Calculations on Li on Zn's site next to a vacancy of Zn in wurtzite ZnO [P63mc] (in its lowest form at each charge) with DD-r²SCAN (remark: not checked against measurements) yield a V<sub>rel</sub> (q = -1, E<sub>F</sub> = VBM) of 0.7 Å3, a relaxation volume (charge state -1, electron reservoir at the CBM) of -1.8 Å3, a slope of defect formation energy vs. (001) biaxial tensile strain, charge state -1, Fermi level at VBM of -2 meV/%, a strain derivative of the defect formation energy for uniaxial stress along [100] (tensile strain positive), charge state -1, E<sub>F</sub> at the VBM, minimum over defect orientations of -1 meV/% and a max. dE_f/dε over orientations (uniaxial stress ∥ [100], tensile ε > 0, q = -1, E<sub>F</sub> = E<sub>VBM</sub>) of 0 meV/%. With DD-r²SCAN, we obtain for Cr replacing Si (Cr<sub>Si</sub>) in 4H-silicon carbide (most stable geometry for each charge state) (remark: not checked against measurements) a relaxation volume of the defect with charge 0 of 3.0 Å3, a dE_f/dε for biaxial strain in the (001) plane, tension positive, q = 0 of -92 meV/% and a strain coefficient of the formation energy for uniaxial stress along [100], tension positive, charge state q = 0 of -37 meV/%. With HSE06 hybrid DFT, we obtain for a complex of an interstitial C atom and a substitutional Ga impurity (C<sub>i</sub>–Ga<sub>Si</sub>) in diamond cubic silicon (most stable geometry for each charge state) a V<sub>rel</sub> (q = -1, E<sub>F</sub> = VBM) of 10.2 Å3, a relaxation volume (charge state -1, electron reservoir at the CBM) of 13.1 Å3, a lower bound over defect orientations of the formation energy change per unit tensile biaxial strain in the (001) plane, charge -1, Fermi level at VBM of -169 meV/%, a largest (most positive) strain derivative of the formation energy among defect orientations, (001) biaxial tension, charge state -1, Fermi level at the valence band maximum of 103 meV/%, a strain derivative of the defect formation energy for uniaxial stress along [110] (tensile strain positive), charge state -1, E<sub>F</sub> at the VBM, minimum over defect orientations of -117 meV/% and a max. dE_f/dε over orientations (uniaxial stress ∥ [110], tensile ε > 0, q = -1, E<sub>F</sub> = E<sub>VBM</sub>) of 108 meV/%. With HSE06 hybrid DFT, we obtain for an interstitial Co atom (Co<sub>i</sub>) in sapphire (alumina) (most stable geometry for each charge state) (remark: not checked against measurements) a V<sub>rel</sub> (q = +1, E<sub>F</sub> = VBM) of 10.2 Å3 and a relaxation volume (charge state +1, electron reservoir at the CBM) of 18.4 Å3. With DD-r²SCAN, we obtain for Si replacing Sn (Si<sub>Sn</sub>) in rutile tin dioxide (most stable geometry for each charge state) (remark: not checked against measurements) a V<sub>rel</sub> (q = +1, E<sub>F</sub> = VBM) of -11.2 Å3 and a relaxation volume (charge state +1, electron reservoir at the CBM) of -2.6 Å3. Calculations on a complex of Si replacing Hf and N replacing O (Si<sub>Hf</sub>–N<sub>O</sub>) in monoclinic hafnium oxide (most stable geometry for each charge state) with HSE06 hybrid DFT (remark: not checked against measurements) yield a V<sub>rel</sub> (q = +3, E<sub>F</sub> = VBM) of -1.7 Å3, a relaxation volume (charge state +3, electron reservoir at the CBM) of -1.5 Å3, a slope of defect formation energy vs. (001) biaxial tensile strain, charge state +3, Fermi level at VBM of -25 meV/% and a rate of change of formation energy with axial tensile strain, stress applied along [100] only, charge +3, electron chemical potential at the valence band maximum of -1 meV/%. Calculations on an interstitial Cl atom (Cl<sub>i</sub>) in cubic scandium trialuminide [Pm-3m, #221] (additional low-energy Cl_i geometry, neighbours Al ×3 and Sc ×1, nearest pristine-lattice Al site at 1.67 Å) with r2SCAN meta-GGA (remark: rough, from a coarse k-mesh) yield an Ω<sub>rel</sub> of 31.7 Å3. With HSE06 hybrid DFT, we obtain for a complex of an interstitial H atom and a missing Al atom (H<sub>i</sub>–V<sub>Al</sub>) in w-aluminum nitride (most stable geometry for each charge state) (remark: not checked against measurements) a V<sub>rel</sub> (q = -2, E<sub>F</sub> = VBM) of 4.6 Å3, a relaxation volume (charge state -2, electron reservoir at the CBM) of -9.4 Å3, a slope of defect formation energy vs. (001) biaxial tensile strain, charge state -2, Fermi level at VBM of -322 meV/%, a strain derivative of the defect formation energy for uniaxial stress along [100] (tensile strain positive), charge state -2, E<sub>F</sub> at the VBM, minimum over defect orientations of -123 meV/% and a max. dE_f/dε over orientations (uniaxial stress ∥ [100], tensile ε > 0, q = -2, E<sub>F</sub> = E<sub>VBM</sub>) of -110 meV/%. Calculations on C replacing O (C<sub>O</sub>) in rocksalt magnesium oxide (most stable geometry for each charge state) with r2SCAN meta-GGA (remark: not checked against measurements) yield a V<sub>rel</sub> (q = -2, E<sub>F</sub> = VBM) of 15.6 Å3, a relaxation volume (charge state -2, electron reservoir at the CBM) of -4.0 Å3, a slope of defect formation energy vs. (001) biaxial tensile strain, charge state -2, Fermi level at VBM of -225 meV/% and a rate of change of formation energy with axial tensile strain, stress applied along [110] only, charge -2, electron chemical potential at the valence band maximum of -107 meV/%. With r2SCAN meta-GGA, we obtain for Ta on Al's site in Al3Ta [I4/mmm] (the 2b Al site, D022 structure) an Ω<sub>rel</sub> (supercell size: 256 sites) of 5.9 Å3, a minimum interatomic distance between the defect atom and Ta of 2.79 angstrom and a Bader charge on the Ta point-defect atom of -0.10 e. Calculations on interstitial N in hcp Ru [P63/mmc] (in the lowest form on its migration path) with DFT (PBEsol) (remark: a rival form or path lies close; this method missed its lab check) yield an Ω<sub>rel</sub> of 7.7 Å3. With HSE06 hybrid DFT, we obtain for an interstitial Au atom (Au<sub>i</sub>) in low quartz (silica) (most stable geometry for each charge state) (remark: not checked against measurements) a V<sub>rel</sub> (q = +1, E<sub>F</sub> = VBM) of 23.5 Å3, a relaxation volume (charge state +1, electron reservoir at the CBM) of 40.4 Å3, a slope of defect formation energy vs. (001) biaxial tensile strain, charge state +1, Fermi level at VBM of -95 meV/%, a strain derivative of the defect formation energy for uniaxial stress along [100] (tensile strain positive), charge state +1, E<sub>F</sub> at the VBM, minimum over defect orientations of -55 meV/% and a max. dE_f/dε over orientations (uniaxial stress ∥ [100], tensile ε > 0, q = +1, E<sub>F</sub> = E<sub>VBM</sub>) of -26 meV/%. Calculations on an interstitial Co atom (Co<sub>i</sub>) in alpha-gallium nitride (at the global minimum of its migration energy profile) with r2SCAN meta-GGA (remark: not checked against measurements) yield a V<sub>rel</sub> (q = +2, E<sub>F</sub> = VBM) of 12.0 Å3 and a relaxation volume (charge state +2, electron reservoir at the CBM) of 23.4 Å3. Calculations on Sn on Ga's site next to interstitial F in InGaZnO4 [P2/m] (with its cations ordered, in its lowest form at each charge) with r2SCAN meta-GGA (remark: not checked against measurements) yield a V<sub>rel</sub> (q = +1, E<sub>F</sub> = VBM) of 18.9 Å3 and a relaxation volume (charge state +1, electron reservoir at the CBM) of 22.1 Å3. Calculations on Cu replacing Si (Cu<sub>Si</sub>) in sinoite (disilicon dinitride oxide) (most stable geometry for each charge state) with r2SCAN meta-GGA (remark: not checked against measurements) yield a V<sub>rel</sub> (q = -2, E<sub>F</sub> = VBM) of 14.2 Å3 and a relaxation volume (charge state -2, electron reservoir at the CBM) of -7.1 Å3. Calculations on a substitutional W impurity (W<sub>Ta</sub>) in body-centered cubic tantalum with RPBE (remark: the same calculation in PBEsol missed its lab check) yield an Ω<sub>rel</sub> of -2.7 Å3, a formation energy sensitivity to equibiaxial tensile strain in the (110) plane, ∂E<sub>form</sub>/∂ε of 31 meV/% and a slope of defect formation energy vs. axial tensile strain, uniaxial stress in the [100] direction of 8 meV/%. With HSE06 hybrid DFT, we obtain for a complex of a missing In atom and Zn replacing In (V<sub>In</sub>–Zn<sub>In</sub>) in c-indium oxide (at the global minimum of its migration energy profile) (remark: the pair may not be bound; a rival form or path lies close; not checked against measurements) a V<sub>rel</sub> (q = -4, E<sub>F</sub> = VBM) of 9.4 Å3 and a relaxation volume (charge state -4, electron reservoir at the CBM) of -14.4 Å3. Calculations on S replacing O (S<sub>O</sub>) in monoclinic zirconia (most stable geometry for each charge state) with DD-r²SCAN (remark: not checked against measurements) yield a V<sub>rel</sub> (q = -1, E<sub>F</sub> = VBM) of 5.3 Å3 and a relaxation volume (charge state -1, electron reservoir at the CBM) of 5.0 Å3. With r2SCAN meta-GGA, we obtain for a substitutional Cu impurity (Cu<sub>Ge</sub>) in diamond-cubic germanium [Fd-3m, #227] (most stable geometry for each charge state) (remark: the spin is unsure) a relaxation volume of the defect with charge 0 of -3.9 Å3, a dE_f/dε for biaxial strain in the (001) plane, tension positive, q = 0 of 23 meV/% and a strain coefficient of the formation energy for uniaxial stress along [110], tension positive, charge state q = 0 of 11 meV/%. Calculations on an interstitial In atom (In<sub>i</sub>) in monoclinic ordered Hf<sub>0.5</sub>Zr<sub>0.5</sub>O<sub>2</sub> [Pc, #7] (ordered alloy, lowest-energy configuration along the migration path) with HSE06 hybrid DFT (remark: depends on the cell's size; a rival form or path lies close; not checked against measurements) yield a V<sub>rel</sub> (q = +3, E<sub>F</sub> = VBM) of 27.5 Å3 and a relaxation volume (charge state +3, electron reservoir at the CBM) of 32.8 Å3. Calculations on Mg replacing Ga (Mg<sub>Ga</sub>) in beta-gallium oxide (most stable geometry for each charge state) with HSE06 hybrid DFT (remark: not checked against measurements) yield a V<sub>rel</sub> (q = -1, E<sub>F</sub> = VBM) of 3.2 Å3, a relaxation volume (charge state -1, electron reservoir at the CBM) of -4.3 Å3, a slope of defect formation energy vs. (001) biaxial tensile strain, charge state -1, Fermi level at VBM of -53 meV/% and a rate of change of formation energy with axial tensile strain, stress applied along [100] only, charge -1, electron chemical potential at the valence band maximum of -15 meV/%. Calculations on a complex of an interstitial H atom and F replacing O (H<sub>i</sub>–F<sub>O</sub>) in cubic yttrium oxide [Ia-3, #206] (most stable geometry for each charge state) with DD-r²SCAN (remark: not checked against measurements) yield a relaxation volume of the defect with charge 0 of 3.8 Å3, a lowest (most negative or least positive) strain derivative of the formation energy among defect orientations, (001) biaxial tension, q = 0 of -42 meV/%, a largest (most positive or least negative) strain derivative of the formation energy among defect orientations, (001) biaxial tension, q = 0 of -29 meV/%, a lowest slope of formation energy vs. tensile strain among defect orientations, uniaxial stress along [110], charge 0 of -26 meV/% and a strain sensitivity of the defect formation energy under [110] uniaxial tensile stress, signed maximum over orientations (q = 0) of -6 meV/%. Calculations on off-center F on Si's site in PtSi [Pnma] with DFT (PBEsol) (remark: the crystal distorts easily, so it may depend on the cell; may depend on the cell's size) yield an Ω<sub>rel</sub> (supercell size: 192 sites) of 1.1 Å3, a minimum interatomic distance between the defect atom and Si of 1.70 angstrom, an off-center displacement of the F defect atom of 0.95 angstrom and a Bader charge on the F point-defect atom of -0.88 e. Calculations on a Ge-vacancy complex (V<sub>C</sub>–Ge<sub>C</sub>) in diamond (carbon) (most stable geometry for each charge state) with DD-r²SCAN yield a V<sub>rel</sub> (q = -1, E<sub>F</sub> = VBM) of 5.3 Å3, a relaxation volume (charge state -1, electron reservoir at the CBM) of 4.5 Å3, a lower bound over defect orientations of the formation energy change per unit tensile biaxial strain in the (001) plane, charge -1, Fermi level at VBM of -317 meV/%, a largest (most positive) strain derivative of the formation energy among defect orientations, (001) biaxial tension, charge state -1, Fermi level at the valence band maximum of -261 meV/%, a strain derivative of the defect formation energy for uniaxial stress along [110] (tensile strain positive), charge state -1, E<sub>F</sub> at the VBM, minimum over defect orientations of -332 meV/% and a max. dE_f/dε over orientations (uniaxial stress ∥ [110], tensile ε > 0, q = -1, E<sub>F</sub> = E<sub>VBM</sub>) of 21 meV/%. Calculations on an interstitial Al atom (Al<sub>i</sub>) in zincblende gallium phosphide (at the global minimum of its migration energy profile) with DFT (PBEsol) (remark: a rival form or path lies close; not checked against measurements) yield a V<sub>rel</sub> (q = +1, E<sub>F</sub> = VBM) of 18.5 Å3 and a relaxation volume (charge state +1, electron reservoir at the CBM) of 15.1 Å3. Calculations on a vacancy of Al next to a vacancy of O in rhombohedral LaAlO3 [R-3c] (in its lowest form at each charge) with HSE06 hybrid DFT (remark: rough, as the host's stress is far from linear; not checked against measurements) yield a V<sub>rel</sub> (q = -1, E<sub>F</sub> = VBM) of 4.0 Å3, a relaxation volume (charge state -1, electron reservoir at the CBM) of 5.5 Å3, a slope of defect formation energy vs. (001) biaxial tensile strain, charge state -1, Fermi level at VBM of -68 meV/%, a strain derivative of the defect formation energy for uniaxial stress along [100] (tensile strain positive), charge state -1, E<sub>F</sub> at the VBM, minimum over defect orientations of -42 meV/% and a max. dE_f/dε over orientations (uniaxial stress ∥ [100], tensile ε > 0, q = -1, E<sub>F</sub> = E<sub>VBM</sub>) of 14 meV/%. Calculations on an interstitial Sn atom (Sn<sub>i</sub>) in zircon-type hafnium silicate (at the global minimum of its migration energy profile) with r2SCAN meta-GGA (remark: a rival form or path lies close; not checked against measurements) yield a V<sub>rel</sub> (q = +4, E<sub>F</sub> = VBM) of 18.9 Å3 and a relaxation volume (charge state +4, electron reservoir at the CBM) of 34.8 Å3. With r2SCAN meta-GGA, we obtain for an Au-vacancy complex (V<sub>Mo</sub>–Au<sub>Mo</sub>) in bcc molybdenum (at the global minimum of its migration energy profile) (remark: the same calculation in PBEsol missed its lab check) an Ω<sub>rel</sub> of -4.9 Å3.